DFT results

r²SCAN run on CuRhIrSi (space group F4̄3m, #216) finished: DOS near EF (about ±0.4 eV) = 0.385 states/eV per atom
HSE12 run on (100)-oriented ordered Hf₀.₅Ti₀.₅S₂ surface (space group P2₁, #4), 11.6 Å thin film finished: E_vac − E_CBM = 5.2 eV
HSE06 run on Ga₄Zn₃PtCa₂ (space group P4̄m2, #115), Ca-site Sr, 1 out of 8 finished: substitutional energy = 0.0 eV
PET-OMat-S (machine-learned potential) run on Nb₂Ru₃Cu₃ (space group P3̄m1, #164) finished: bulk modulus K = 187 GPa
PBEsol run on (010)-oriented Pd₃Co₄ surface (space group Immm, #71), 8.8 Å thin film finished: WF = 4.9 eV
optB88-vdW run on Sr2In3Bi2 (space group C2/m), (110) surface, 9.5 Å film finished: DOS near EF (about ±0.2 eV) = 0.438 states/eV per atom
r²SCAN run on Zn₃Ta (space group P6₃/mmc, #194) finished: mean atomic volume = 15 Å³ per atom
MEAM (force field) run on Co5Cu2 (space group R-3m) finished: mean atomic volume = 11 Å³ per atom
HSE06 run on (112̄0)-oriented NiCo₃ surface (space group R3̄m, #166), 6.1 Å thin film (remark: doubtful: it includes the strain energy of another functional's geometry) finished: γ_surf = 1.9 J m-2
r2SCAN+SOC run on (112̄0)-oriented LuNaSe₂ surface (space group R3̄m, #166), 10.0 Å thin film finished: E_vac − E_CBM = 2.9 eV
r²SCAN run on IrAl3 (space group P63/mmc), Cd substituting for Ir, 25% Cd (remark: doubtful: the cells may differ in a second way, such as a distortion that only some of them made, so their differences needn't come from the stated change) finished: mean distance between the dopant and its 11 nearest neighbours = 3.244 Å
HSE06 run on (100)-oriented CdBa₂Sb₂ surface (space group Cmc2₁, #36), 7.3 Å thin film finished: calculated band gap = 0.9 eV
PBEsol+DMFT run on Fe3PtAl4 (space group P4/mmm), neutral Fe vacancy (site 1 of 3), 32-atom cell finished: maximum dynamically screened moment of a d shell in the paramagnetic state = 0.885 Bohr magnetons, maximum instantaneous local moment of a d shell = 1.764 Bohr magnetons
r2SCAN+D3(BJ) run on (112̄0)-oriented AlSrSiH surface (space group P3m1, #156), 8.4 Å thin film finished: γ_surf = 1.2 J m-2
r²SCAN run on (110)-oriented IrV₃ surface (space group Fm3̄m, #225), 10.5 Å thin film finished: DOS near EF (about ±0.2 eV) = 0.886 states/eV per atom
rVV10 run on HfZrSnSe6 (space group R3), sheet, 1 layer finished: valence band maximum below the vacuum level = 5.9 eV
r²SCAN run on Al₂GaN₂As (space group P1, #1), neutral As vacancy (site 1 of 2), periodic cell with 24 atoms finished: average outward movement of the atoms coordinating the defect site = -0.312 Å, largest host-atom relaxation distance = 0.559 Å
HSE06 run on tetragonal ZrOS, neutral Zr vacancy, periodic cell with 24 atoms finished: calculated widest DOS gap near the Fermi level EF = 1.935 eV, calculated highest occupied to lowest unoccupied eigenvalue gap = 0.000 eV
LDA (VWN) run on (110)-oriented InAuPdY surface (space group F4̄3m, #216), 9.6 Å thin film finished: DOS near EF (about ±0.2 eV) = 0.611 states/eV per atom
r²SCAN run on (0001)-oriented Rh₉TaPu₂ surface (space group P3̄m1, #164), 13.6 Å thin film (remark: doubtful) finished: DOS near EF (about ±0.2 eV) = 1.825 states/eV per atom
r²SCAN run on Rb6Na2Au4Bi3Sb (space group Cm) finished: mh* (harmonic average over directions) = 1.435 mₑ, formation energy referenced to the Pm phases of Rb₃NaAu₂Sb₂ and Rb₃NaAu₂Bi₂ = 1.557 meV/atom
HSE06 run on (110)-oriented CuMoTi₂ surface (space group P4/mmm, #123), 4.5 Å thin film finished: calculated band gap = 0.0 eV
PBEsol+SOC run on (112̄0)-oriented Co₃Ru surface (space group P6̄m2, #187), 3.8 Å thin film finished: γ_surf = 3.0 J m-2
PBEsol run on Bi₆Sn₃Ce₂La (space group C2/m, #12) finished: mean La–neighbor distance (12 nearest neighbors) = 3.425 Å, mean Ce–neighbor distance (12 nearest neighbors) = 3.401 Å